V4TiSi3 (101) in I4/mcm, 8.5 Å slab by DFT-r2SCAN → work function 4.25 eV
SnSTe in P3m1, sheet, 1 layer by vdW-DF-cx (remark: doubtful) → work function 4.89 eV
θ-Ga2Cu (001) in P4/mmm, 11.5 Å slab by PW91 → work function 4.74 eV
Ti3CN2 (100) in C2/m, 13.5 Å slab by DFT-PBEsol → work function 3.67 eV
BiGaCS in R3m, sheet, 3 layers by PBE+D3(BJ) (remark: doubtful) → work function 6.13 eV
rammelsbergite (NiAs2) in Pnnm, (010) surface, 11.5 Å film by DFT-PBE → work function 4.68 eV
RuS2 (001) in Pnnm, 3.6 Å slab by DFT-r2SCAN → work function 5.48 eV
Ru2RbGe2 (010) in Fddd, 10.6 Å slab by DFT-PBE → work function 3.56 eV
β-tin-type InSb in I-4m2, (100) surface, 17.9 Å film by revPBE → work function 4.09 eV [measured: InSb (zinc blende, F-43m): work function = 4.77 eV]
Nb2CS2, sheet by rSCAN → work function 5.81 eV
HfGe2 (001) in Cmcm, 7.4 Å slab by DFT-PBE → work function 4.01 eV
CoNiS2 (10-10) in P-3m1, 11.6 Å slab by DFT (LDA) → work function 5.57 eV